First-principles data

LAK run on ordered In0.5Al0.5N (space group P3m1) finished: hole effective mass m_h* harmonically averaged over directions = 0.541 m_e
DFT (PBE) run on CaCo10Ga3C (space group Fmm2) finished: ΔE_f = -0.12 eV atom⁻¹
GFN1-xTB (tight binding) run on PtSe2 (platinum(IV) selenide), two-dimensional crystal, in-plane uniaxial ε = -1.2%, ⊥ shortest lattice translation finished: calculated lowest direct bandgap = 1.194 eV
PET-OMat-S (machine-learned potential) run on TbAg2Ga (space group Fm-3m), -1.6% uniaxial strain along [001] finished: average volume per atom = 20.0 Å³ per atom